Calculated properties

a Si vacancy near the interface of Si4O5N2 on Si(001), 3.4 Å into the Si from interface 1, at a site bonded to 4 Si, Fermi level at the VBM of Si, against Si; HSE (remark: one site in one model; a nearby site is lower; a lower state of another sort isn't counted; a broken-symmetry spin state; not checked against measurements); ΔHf (q = 0): 4.33 eV
HfO2(001) (monoclinic, clean surface), F atom (bonded to W, and to Hf of the surface; F-W 1.96 Å, F-surface Hf 2.36 Å) of intact adsorbed WF6, adsorbed at a surface density of 0.95 × 10¹⁴ per cm²; r2SCAN ΔSCF on r2SCAN+rVV10 geometries (remark: its lab check passed, but had no case like this; the surface is metastable, as it has a lower form; at best metastable, as a reacted form is lower; a bond of the surface opens); F 1s BE (vs. E_vac of the adsorbate-free surface, one-point calibration to experiment): 691.72 eV
bare Co(0001), C atom (bonded to 3 H and C; 3.4 Å above the adsorbate-free surface's top heavy atom) of intact adsorbed AlEt3, coverage 1.19 per nm²; RPBE ΔSCF on r2SCAN+rVV10 geometries (remark: not checked against measurements; partly dissociated, with a bond stretched by over 18%; at best metastable, as a reacted form is lower); core-level C 1s binding-energy shift (relative to C bonded to 3 H and C in gaseous AlEt3, after adding the adsorbate-free surface's work function): -1.00 eV
bare Ru(0001) surface, band of the symmetric stretch of H bonded to Ru and Si (mixed with the antisymmetric stretch of H bonded to Ru and Si; 2 modes per cell) at the reacting site before the step Cl* + SiH3* → SiH3Cl (earlier: SiH3Cl dissociates at its bond to Cl), 1.0 nm² supercell; rev-vdW-DF2 (remark: not checked against measurements); IR intensity per cell with the field normal to the surface: 13 km/mol
interstitial In atom in the vicinity of the a-Al2O3/a-InGa3Zn2O8 interface, 5.7 Å into the amorphous InGa3Zn2O8 from interface 2, bonded to 6 O at charge +3, bonded to 1 In + 3 O at charge +1; HISS (remark: one site in one model; shallow levels aren't counted); stable charge state at the VBM of amorphous InGa3Zn2O8: 3 e; most stable charge state when EF lies at the CBM of a-InGa3Zn2O8: 1 e
Ti5Si3 [P63/mcm], Be migration by the vacancy mechanism, on Ti's site, paired with a vacancy of Ti; optB86b-vdW on r2SCAN geometries (remark: not checked against measurements); solute–vacancy binding enthalpy at 0 K (positive when the pair is bound): 0.08 eV
Bi_2 on ML 1T-PtSe2, lowest-energy geometry found, no chemical reaction with the support; rev-vdW-DF2 (remark: the same calculation in r2SCAN+rVV10 missed its lab check); per-atom dissociation energy of the supported cluster into isolated adatoms: 0.96 eV; reaction energy for cluster(N) → cluster(N−1) + isolated adatom, all adsorbed: 1.92 eV; Eb = (E_slab + n E_atom − E_cluster/slab)/n: 1.82 eV
diffusion of the pair of substitutional O and a vacancy on N sites along the (11-22) twin boundary in WC-type TaN; GGA-PBEsol (remark: not checked against measurements); diffusion barrier along [1-100]: 2.56 eV; diffusion barrier along [11-2-3]: 2.42 eV; lowest-direction migration energy relative to bulk: -1.24 eV; migration barrier in the easiest direction minus the bulk's, plus the segregation energy: -3.62 eV
YAG garnet, C_Y; DD-RSH-CAM (remark: this charge state isn't settled); shortest C–O bond length, q = -4: 1.44 Å; off-center displacement of C (charge state -4): 2.60 Å; shortest C–O bond length, q = -5: 1.60 Å; off-center displacement of C (charge state -5): 2.52 Å
diamond cubic Si [Fd-3m], Au on Si's site next to Se on Si's site, charge +1, spin 1, about C3v symmetry, nucleus: Si with 3 Si at 2.33 to 2.34 Å and 1 Au at 2.40 Å, 2.4 Å from the atom with the most spin, mean of 3 alike; HSE (remark: the ground state is unsure; the isotropic part lacks core polarization); Si-29 contact hyperfine constant: -46.1 MHz; b(²⁹Si) (A∥ = a + 2b): -15.6 MHz
zinc blende AlN with Ga on 4.17% of the cation sites and Lu on 4.17% of the cation sites, stress-free, one quasi-random Al44Ga2Lu2N48 cell; r²SCAN (remark: not checked against measurements); ΔE vs. wurtzite (B4): 50.9 meV per formula unit
amorphous GaZnO_x (Ga/Zn = 5/1), Ga atom (bonded to 4 O; 3.04 Å from the defect) (the higher in coupling of 2 such) at an O vacancy holding two H (charge 0; as two H on metals; the missing O was bonded to 3 Ga; nearest metals Ga at 1.8 Å, Ga at 2.1 Å, Ga at 2.2 Å, Ga at 3.1 Å and Zn at 3.4 Å); LAK on r2SCAN geometries (remark: such values missed their lab check; a learned potential made the glass; the sign means little, as η is near 1); NQCC C_Q for Ga-71: 17.0 MHz